DFT results

Crystal	Space group	Functional	Result
Co5Pt2	C2/m	PET-OMat-S (machine-learned potential)	lowest optical phonon at the zone centre (negative if imaginary) 93.65 cm⁻¹
scandium orthoaluminate	R-3c	DFT-HSE06	formation energy -3.37 eV/atom